Task: estimate the PBEsol at r²SCAN's lattice result for the (Te_Si + O_i) complex in Si (elemental silicon) (charge +1, Cs symmetry, local vibrational mode: the highest of 2, an asymmetric Si-O-Si stretch).
Answer: harmonic vibrational frequency (64-site supercell, single k-point) 1065 cm^-1

Task: estimate the rev-vdW-DF2 result for the band of the O-H stretch of OH bonded to Hf and Si (one mode per cell) at the reacting site after the step O-H* + Hf(NEtMe)4 → O-Hf(NEtMe)3* + HNEtMe on α-cristobalite SiO2(101) surface with 4.9 single silanol groups per nm² (slab model with a cell area of 1.6 nm²) (remark: such values missed their lab check in r2SCAN+rVV10; the product may have lower forms).
Answer: harmonic vibrational frequency 3609 cm^-1

Q: What does RPBE at r²SCAN's lattice give for the point defect N_i in GaN (gallium mononitride) (charge 0, Cs symmetry, local vibrational mode: the highest of 4, mainly a stretch of N-N)?
A: The harmonic frequency is 1245 cm^-1.

Task: estimate the HSE06 at r²SCAN's lattice result for the (N_O + P_Si) complex in zircon-type hafnium(IV) silicate (charge -2, Cs symmetry, local vibrational mode: the 3rd highest of 3, in a phonon gap) (remark: its lab check passed, but had no case like this).
Answer: harmonic frequency 781 cm^-1